With r2SCAN+rVV10, we obtain for the point defect Mo_i in Ge4Se3S in P-1, #2 (alloy with ordered site occupancies) (remark: this charge state isn't settled) a net atomic charge of Mo from Bader analysis, defect charge state +2 of 0.96 e and a net atomic charge of Mo from Bader analysis, defect charge state 0 of 0.62 e.
Calculations on the point defect Mo_i in Bi3SbTe6 in R-3m, #166 (alloy with ordered site occupancies) with r2SCAN+rVV10 yield a net atomic charge of Mo from Bader analysis, defect charge state +3 of 0.92 e.